First-principles data

Q: What does ωB97M-V//ωB97X-D3(BJ) give for the unimolecular decomposition of ReF5(g) to ReF4(g) and F(g) (remark: not checked against measurements)?
A: The BDE at 0 K is 4.05 eV.

Q: What does ωB97M-V//ωB97X-D3(BJ) give for the unimolecular decomposition of HfH2Cl2(g) to HfHCl2(g) and H(g) (remark: not checked against measurements)?
A: The BDE at 0 K is 3.32 eV.

Task: estimate the r2SCAN-D4//ωB97X-D3(BJ) result for the gas-phase dissociation RhF(CO)2 → Rh(CO)2 + F (remark: not checked against measurements).
Answer: BDE at 0 K 4.57 eV

Task: estimate the ωB97M-V//ωB97X-D3(BJ) result for the unimolecular decomposition of GeF2(OH)(g) to GeF(OH)(g) and F(g) (remark: not checked against measurements).
Answer: BDE at 0 K 2.86 eV

Task: estimate the B2GP-PLYP-D3(BJ)//ωB97X-D3(BJ) result for the gas-phase dissociation NiMe2 → NiMe + CH3 (remark: not checked against measurements; a ground state's spin is unsure; spin-contaminated).
Answer: BDE at 0 K 2.12 eV

Task: estimate the PBE0-D3(BJ)//ωB97X-D3(BJ) result for the gas-phase dissociation NEt3 → CH3CH2N(CH2CH2)CH2CH3 + H (parent molecule: triethylamine) (remark: not checked against measurements).
Answer: BDE at 0 K 4.12 eV

Q: What does CCSD(T)//ωB97X-D3(BJ) give for the unimolecular decomposition of GeCl2(NH2)(g) to GeCl(NH2)(g) and Cl(g) (remark: not checked against measurements)?
A: The BDE at 0 K is 1.86 eV.

Task: estimate the ωB97M-V//ωB97X-D3(BJ) result for the unimolecular decomposition of LaF2(g) to LaF(g) and F(g) (remark: not checked against measurements; spin-contaminated).
Answer: BDE at 0 K 6.58 eV